* wurtzite ZnO (P63mc), Cu migration by the interstitial mechanism, path: the lowest for long-range travel within one plane, charge +1: r2SCAN (remark: a rival form or path lies close; not checked against measurements) migration volume (positive if pressure raises the barrier) -2.6 Å³, slope of the migration barrier with tensile biaxial strain in the (001) plane 2 meV/%, slope of the migration barrier with tensile strain under uniaxial stress along [100] (minimum over orientations) -6 meV/%, slope of the migration barrier with tensile strain under uniaxial stress along [100] (maximum over orientations) 8 meV/%
* C54 TiGe₂, upper face (100), I along [011], single grain, diffuse surfaces (p = 0), lattice axes ordered a < b < c: r2SCAN + a Boltzmann size-effect model (remark: not checked against measurements; its bulk resistivity comes from a calculation that missed its lab check) thin-film resistivity at 295 K (5 nm thick) 31.5 μΩ cm, thin-film resistivity at 295 K (10 nm thick) 22.8 μΩ cm, thin-film resistivity at 295 K (20 nm thick) 18.3 μΩ cm